Calculated properties

We ran r2SCAN on Hf2Ir [Fd-3m] and found that its volume is 20 Å³ per atom.
We ran r2SCAN on Mg2GeSe4 [Pnma] and found that its volume is 24 Å³ per atom.
We ran HSE06 on CaFe2O4-type Er2BaO4 and found that its volume is 15 Å³ per atom.
When Ni9YSi3 [C2/m, no. 12] is calculated with r2SCAN, the volume is 12 Å³ per atom.